Computed values

crystal, symmetry, functional, elastic stiffness C11 [GPa], elastic stiffness C12 [GPa], elastic stiffness C13 [GPa], elastic stiffness C33 [GPa], elastic stiffness C44 [GPa], elastic stiffness C66 [GPa]
tetragonal BaGe2P2, P4_2mc, r2SCAN meta-GGA, 113, 17.7, 30.8, 101, 34.8, 24.9